Pd3In [Pm-3m, #221] (+2% uniaxial strain along [001], other dimensions held) was studied in DFT (r2SCAN), where its mean NN distance equals 2.828 Å, its shortest bond length from In to its first coordination sphere equals 2.828 Å and its longest In bond length in the first coordination shell equals 2.856 Å.